DFT results

Calculations on Ag3AuS2 in #155 with r²SCAN yield a hole effective mass mh* in the (001) plane of 1.2 m_0 and a hole mass parallel to the c-axis of 0.61 m_0.

Calculations on Ra2OCl2 in #72 with r²SCAN+rVV10 yield a ΔEf of -2.86 eV per atom.

With r²SCAN, we obtain for YScS2 in #160 an unscreened plasma energy of the conduction electrons of 1.84 eV, a smallest eigenvalue of the unscreened plasma frequency tensor of 1.44 eV, an energy of the lowest plasmon mode of 18.63 eV, a plasmonic figure of merit −ε′/ε″ at 633 nm of 1.0, a percentage of solar radiation absorbed by an opaque slab of 45 % and a visible light transmission (VLT) through a 10 nm film of 62 %.

Calculations on Mg5RhAu in #123 with r²SCAN yield a shear modulus of 26.8 GPa, an E of 71.1 GPa, a Poisson's coefficient ν of 0.32, a ρ_calc of 5.22 g/cm^3, a bulk modulus B of 67.5 GPa and a universal elastic anisotropy (AU) of 0.83.

Calculations on FrV2Cl8 in #12 with r²SCAN+U+rVV10 yield a density of states at the Fermi energy including spin-orbit interaction of 0.64 per eV per atom.

Calculations on YRh5In4 in #123 with r²SCAN yield a density of states at the Fermi level of 0.55 per eV per atom.

With r²SCAN, we obtain for CoIrPt6 in #139 a bulk modulus of 271 GPa.

Calculations on Pb2ZnNpO8 in #65 with r²SCAN yield a cell volume per atom of 13.5 Å3/atom.

Calculations on LaMg3As3 in #62 with r²SCAN shifted to the HSE06 gap yield a refractive index n (λ → ∞) of 3.17, an electronic part of the relative permittivity (εel) of 10.0, a refractive index at a wavelength of 589 nm of 4.01, a long-wavelength birefringence of 0.104, an optical anisotropy Δn (589 nm) of 0.276 and an optical absorption edge at 1 μm⁻¹ (direct transitions only) of 1.64 eV.

Calculations on Tl2AuAsS4 in #11 with r²SCAN+rVV10 yield a cell volume per atom of 25.3 Å3/atom.

With r²SCAN, we obtain for Pd2PtZn2 in #65 a density of states at the Fermi level of 0.25 per eV per atom.

With r²SCAN+rVV10, we obtain for RbTlSe3 in #36 an electron DOS effective mass of 1.2 m_0, an effective conduction band density of states (300 K) of 3.5e+19 cm^-3, a gap to the next-higher conduction band of 0.66 eV, an effective mass (holes) of 1.6 m_0, a valence band DOS mass of 2.3 m_0 and an effective density of states at the valence band edge at room temperature of 8.6e+19 cm^-3.

Calculations on Cs3Pm2SmTe6 in #12 with r²SCAN+rVV10 yield an electron effective mass along b of 0.41 m_0, an electron effective mass along the a axis of 0.41 m_0 and an effective electron mass along c* of 0.63 m_0.

With r²SCAN, we obtain for LaY3Al8 in P3m1 an ε2^inter(0.5 eV) of 79, an ε2^inter(0.75 eV) of 46, an ε2^inter(1 eV) of 35, an ε2^inter(1.25 eV) of 28, an ε2^inter(1.5 eV) of 25 and an ε2^inter(2 eV) of 28.

Calculations on C6H20N2O9Pt in #2 with r²SCAN+rVV10 shifted to the HSE06 gap yield an optical absorption edge at 1 μm⁻¹ (direct transitions only) of 4.68 eV, a theoretical onset–gap separation (E_onset − E_gap) of 0.01 eV, an optical absorption edge at 10 μm⁻¹ (direct transitions only) of 5.73 eV, a direct optical absorption coefficient α at λ = 589 nm of 0.00 per μm and a maximum theoretical PV efficiency for a 0.5-micrometer-thick absorber (direct absorption only) of 0.0 %.

With r²SCAN+U, we obtain for CaNi2(PO4)2 in R-3 a bandgap pressure coefficient αP of 8.5 meV/GPa, a theoretical band-gap deformation potential dE_g/d ln V of -0.68 eV, a theoretical slope of the minimum direct gap vs. ln(V/V0) of -0.68 eV, a relative change in magnetic moment per unit volumetric strain, (dM/M)/(dV/V) of 0.02 and a bulk modulus B of 80.6 GPa.